DFT results

According to PBEsol on r2SCAN geometries, vacancy-mediated Be diffusion in HfN (Fm-3m) (Hf-site substitutional–vacancy pair, vacancy also on the Hf site) (remark: not checked against measurements; activation energies built on it missed their lab check) has a 3D migration barrier of 3.53 eV and a highest transition-state energy among the impurity hops, referenced to the ground-state impurity–vacancy complex of 0.65 eV. At the RPBE on r2SCAN geometries level, Naᵢ diffusion in Ti₂CN (I4₁/amd) (ordered phase of the alloy) (remark: not checked against measurements) shows a 3D migration barrier of 0.63 eV and a solution energy at the highest saddle point, relative to bulk Na of 10.29 eV. According to DFT-r2SCAN, Co migration by the interstitial mechanism in Si2N2O (Cmc21) (path: the lowest for long-range travel along one line, charge 0) (remark: not checked against measurements) has a migration barrier of 0.64 eV. According to PBEsol on r2SCAN geometries, Snᵢ diffusion in MoSi₂ (I4/mmm) (remark: not checked against measurements) has a migration energy in the (001) plane of 2.66 eV. At the PBEsol on r2SCAN geometries level, vacancy-mediated Sc diffusion in Mo₃Al (Pm-3n) (Mo-site substitutional–vacancy pair, vacancy also on the Mo site) (remark: not checked against measurements; an upper bound; activation energies built on it missed their lab check) shows a diffusion barrier along [010] of 3.93 eV, an upper bound on the 3D migration barrier of 4.06 eV and a highest transition-state energy among the impurity hops, referenced to the ground-state impurity–vacancy complex of 2.75 eV. According to DFT-HSE06, diffusion of the interstitial H along the Σ5 (001) twist grain boundary in diamond-cubic Si (charge state q = +1) (remark: not checked against measurements; no finite-size charge correction) has a diffusion barrier along [310] of 1.35 eV, a diffusion barrier along [-130] of 1.00 eV and a lowest-direction migration energy relative to bulk of 0.50 eV. At the optB86b-vdW on r2SCAN geometries level, Mnᵢ diffusion in NbC (Fm-3m) (remark: not checked against measurements) shows a 3D migration barrier of 1.59 eV and a solution energy at the highest saddle point, relative to bulk Mn of 6.39 eV. According to PBEsol on r2SCAN geometries, Zn migration by the vacancy mechanism in Ru2Al3 (I4/mmm) (on Ru's site, paired with a vacancy of Ru) (remark: not checked against measurements; an upper bound; activation energies built on it missed their lab check) has a migration energy in the (001) plane of 3.31 eV, an upper bound on the 3D migration barrier of 6.47 eV and a highest transition-state energy among the impurity hops, referenced to the ground-state impurity–vacancy complex of 2.21 eV. According to PBEsol on r2SCAN geometries, vacancy-mediated Li diffusion in RuTi (Pm-3m) (Ti-site substitutional–vacancy pair, vacancy also on the Ti site) (remark: not checked against measurements; an upper bound; activation energies built on it missed their lab check) has a 3D migration barrier of 2.68 eV and a highest transition-state energy among the impurity hops, referenced to the ground-state impurity–vacancy complex of 1.55 eV. At the RPBE on r2SCAN geometries level, vacancy-mediated Sc diffusion in TiC (Fm-3m) (Ti-site substitutional–vacancy pair, vacancy also on the Ti site) (remark: not checked against measurements; an upper bound; a lower path may be missing; activation energies built on it missed their lab check) shows a 3D migration barrier of 6.00 eV and a highest transition-state energy among the impurity hops, referenced to the ground-state impurity–vacancy complex of 3.63 eV. According to DFT-r2SCAN, Rh migration by the vacancy mechanism in TaN (P-6m2) (on N's site, paired with a vacancy of N) (remark: not checked against measurements; activation energies built on it missed their lab check) has a migration energy in the (001) plane of 4.24 eV, an upper bound on the 3D migration barrier of 4.80 eV and a highest transition-state energy among the impurity hops, referenced to the ground-state impurity–vacancy complex of 4.24 eV.